HSE06 gives AlGa<sub>2</sub>HgBa in I-4m2, tetragonal a ΔE<sub>f</sub> of -0.4 eV/atom.

vdW-DF3-opt2 predicts that Sc2ZrN2 in R-3m has a ΔE<sub>f</sub> of -1.7 eV/atom.

r2SCAN gives ordered Sr<sub>0.5</sub>Ca<sub>0.5</sub>Al<sub>0.5</sub>Ga<sub>0.5</sub> in F-43m, cubic a ΔE<sub>f</sub> of -0.3 eV/atom.

PET-MAD-S 1.6 (machine-learned potential) gives Pt<sub>3</sub>Au in Pmmm, orthorhombic a ΔE<sub>f</sub> of 0.0 eV/atom.

optB88-vdW gives Ti<sub>3</sub>TaSi<sub>4</sub> in Pm, monoclinic a ΔE<sub>f</sub> of -0.6 eV/atom.

PBEsol gives ordered Al<sub>2</sub>S<sub>2</sub>Te<sub>0.5</sub>Se<sub>0.5</sub> in Imm2, orthorhombic a ΔE<sub>f</sub> of -0.9 eV/atom.

r2SCAN predicts that TaCo2Al in P4/mmm has a ΔE<sub>f</sub> of -0.3 eV/atom.

PBEsol predicts that Mg2YbSb2 in P-3m1 has a ΔE<sub>f</sub> of -0.7 eV/atom.

HSE06 predicts that HfGeO4 in I41/amd has a ΔE<sub>f</sub> of -2.8 eV/atom.

MACE-MPA-0 (machine-learned potential) predicts that NaYO<sub>2</sub> in C2/m, monoclinic has a ΔE<sub>f</sub> of -2.9 eV/atom.

PBEsol predicts that PbCaSe<sub>2</sub> in R-3m, rhombohedral has a ΔE<sub>f</sub> of -1.3 eV/atom.

r2SCAN+SOC gives NbWTi2C4 in P4mm a ΔE<sub>f</sub> of -0.7 eV/atom.

r2SCAN+D3(BJ)-ATM predicts that TaSbO<sub>5</sub> in P4/n, tetragonal has a ΔE<sub>f</sub> of -2.2 eV/atom.

LDA gives BaZn2Si in R-3m a ΔE<sub>f</sub> of -0.2 eV/atom.

WC gives Tl<sub>2</sub>SnSe<sub>2</sub>O<sub>8</sub> in R-3m, rhombohedral a ΔE<sub>f</sub> of -0.6 eV/atom.

MACE-MPA-0 (machine-learned potential) gives NaKCsSb in P-3m1, trigonal a ΔE<sub>f</sub> of -0.4 eV/atom.